{"compound": "cubic Ru2ZnSi", "space_group": "Fm-3m", "system": "element: Zn", "method": "PBEsol, harmonic", "root-mean-square displacement of Zn along one axis at 298 K by PBEsol [Å]": 0.065}
{"compound": "cubic TaZn2", "space_group": "Fd-3m", "system": "element: Zn", "method": "PBEsol, harmonic", "root-mean-square displacement of Zn along one axis at 298 K by PBEsol [Å]": 0.072}